Computed values

| crystal | space group | system | experimental value | method | calculated band gap [eV] |
|---|---|---|---|---|---|
| tetragonal Al<sub>2</sub>SbAs | P-4m2, #115 | P-4m2-type ordering | - | DFT-HSE06 | 1.39 |
| orthorhombic cobalt diantimonide | Pnnm, #58 | +2% uniaxial strain parallel to [010] | unstrained CoSb2 (P21/c): band gap = 0.17 eV (thermal gap) | DFT-PBE | 0.00 |